Computed values

r2SCAN meta-GGA run on Y4ZrIr5 (P4/mmm) finished: unscreened Drude plasma energy = 4.20 eV, lowest unscreened intraband plasma energy over electric-field directions = 3.37 eV, lowest volume plasmon energy Ep = 11.74 eV, quasi-static Q_LSPR (−ε1/ε2) at 633 nm = 0.51, αs (opaque sample) = 39 %, luminous transmittance of a 10 nm thick film = 41 %
r2SCAN meta-GGA run on Y7CuS5 (Cmcm) finished: ħω_p = 2.83 eV, r.m.s. Fermi speed = 3.65 ×10⁵ m/s, bulk resistivity × electron mean free path = 24.1 ×10⁻¹⁶ Ω m², lowest free-carrier plasma energy = 2.30 eV, largest principal value of ωp = 3.32 eV, resistivity × MFP along the best axis = 18.1 ×10⁻¹⁶ Ω m²